Calculated properties

When an O_N-V_N pair in zinc-blende BN (charge +1, spin 1/2, about Cs symmetry, nucleus: B with 4 N at 1.55 to 1.57 Å, 2.61 Å from the atom with the most spin, mean of 2 alike) is calculated with PBEsol on HSE06 geometries (remark: this charge is never the stable one), the isotropic ¹¹B hyperfine coupling constant is 5.46 MHz, the ¹¹B anisotropic hyperfine constant b (A∥ = a + 2b) is 0.65 MHz, the nuclear quadrupole coupling constant of ¹¹B is -0.13 MHz and the atomic spin population (Voronoi partitioning) is 0.004 electrons.